DFT results

Pd$_8$Au$_3$ [C2/m, No. 12] by SG4 -> near-Fermi-level density of states (DOS, window half-width ≈ 0.4 eV) 1.482 states/eV per atom
orthorhombic perovskite cesium lead chloride by HSE -> calculated width of the largest electronic gap close to E$_F$ 3.225 eV, calculated E$_{LUMO}$ − E$_{HOMO}$ 3.225 eV
Nb$_3$MoIr$_6$Co$_6$ [Imm2, No. 44] by GGA-PBEsol -> net magnetization 0.05 μB/atom
CuAlSSe [Cc, No. 9], Sn$_{\mathrm{Al}}$ defect, 1 of 10 replaced by PBEsol0 (remark: doubtful) -> calculated width of the largest electronic gap close to E$_F$ 1.217 eV
NaZnP [P6$_3$/mmc, No. 194], Ga$_{\mathrm{Zn}}$ defect, 1 of 8 replaced by HSE -> calculated E$_{LUMO}$ − E$_{HOMO}$ 0.000 eV
Co$_2$Pd$_3$Ni [P3m1, No. 156], (11$\bar{2}$0)-oriented surface, 6.6-Å-thick slab by r²SCAN -> average nearest-neighbor distance ⟨d$_{NN}$⟩ 2.458 angstrom, slab thickness d between the centres of the outermost atoms 5.454 angstrom, smallest interatomic separation 2.320 angstrom
SnCdBr$_2$I$_2$ [C2/m, No. 12] by rVV10 (remark: doubtful: it relaxed to a cell whose proportions differ from the given one's by over 8%) -> volume 35.6 Å³/atom
CaMgAu$_2$, (10$\bar{1}$0)-oriented slab, thickness t ≈ 9 Å (ordered-cell indices), Pd substitution at the outermost Au sites by r²SCAN (remark: doubtful) -> near-Fermi-level density of states (DOS, window half-width ≈ 0.2 eV) 0.382 states/eV per atom